Computed values

Crystal & Space group & Case & Theory & Remark & WF [eV] \\
\hline
Mg4Rh2SnGe & P-6m2 & (11-20) surface, 4.4 Å film & HSE & - & 3.90 \\
W2ReS5Se & Cm & sheet, 1 layer & DFT-LDA & doubtful & 4.55 \\